crystal  symmetry  system  theory  result
monoclinic Mg2MnIBr5  Cm  in the ferromagnetic phase  HSE06  largest single-site spin moment (m_max) 4.555 Bohr magnetons
CuGeF6  P-1  -  r2SCAN  largest single-site spin moment (m_max) 0.811 Bohr magnetons
orthorhombic Mg3MnO4  Pmmm  -0.8% equibiaxial strain in (010)  LDA  largest single-site spin moment (m_max) 4.065 Bohr magnetons; MCA energy (positive for easy-axis anisotropy) 0.004 meV atom⁻¹; MCA energy density (+ easy axis, − easy plane) 0.066 MJ/m³; orbital moment of the most magnetic element 0.002 Bohr magnetons; strain energy E_s 1.228 meV atom⁻¹; ⟨σ_∥⟩ (tension positive) -2.698 GPa
monoclinic Mn2Ag2AsS6  C2/m  alternating spin-up and spin-down (001) planes  HSE06  largest single-site spin moment (m_max) 3.525 Bohr magnetons
MnZrO3  R3c  +1.5% biaxial strain in the (0001) plane, other dimensions held  r2SCAN  largest single-site spin moment (m_max) 4.491 Bohr magnetons; strain energy E_s 6.881 meV atom⁻¹; ⟨σ_∥⟩ (tension positive) 6.122 GPa
tetragonal Mg4HfZrFe2Rh8  I4/mmm  -  MS-B86bl  largest single-site spin moment (m_max) 3.356 Bohr magnetons
rhombohedral Ca3FeRuSe8  R3m  -  HSE06  largest single-site spin moment (m_max) 3.484 Bohr magnetons
H4MnAs3NS6  R3  -  HSE06  largest single-site spin moment (m_max) 4.553 Bohr magnetons
orthorhombic VOF2  Imm2  magnetic ordering: 90° spiral  rev-vdW-DF2  largest single-site spin moment (m_max) 1.026 Bohr magnetons; relative energy (FM start = 0) -0.405 meV per V atom
CaFeSb2O6  R3  -  LDA  largest single-site spin moment (m_max) 3.498 Bohr magnetons
HgCoC4N4Se4  I-4  -  TASK  largest single-site spin moment (m_max) 2.628 Bohr magnetons
rhombohedral PbMnO2  R-3m  -  PBE+U  largest single-site spin moment (m_max) 4.600 Bohr magnetons
MgGd2FeO6  C2/m  at 6 GPa  HSE06  largest single-site spin moment (m_max) 6.854 Bohr magnetons
monoclinic VPtS4  Cm  magnetic ordering: 120° spiral  LDA  largest single-site spin moment (m_max) 0.275 Bohr magnetons; relative energy (FM start = 0) 7.230 meV per V atom
orthorhombic La2Mn2O5  Pbam  under +1.5% shear between [001] and [010]  HSE06  largest single-site spin moment (m_max) 3.988 Bohr magnetons
monoclinic RbCr5S8  C2/m  +1.5% equibiaxial strain in (001)  HSE12s  largest single-site spin moment (m_max) 3.150 Bohr magnetons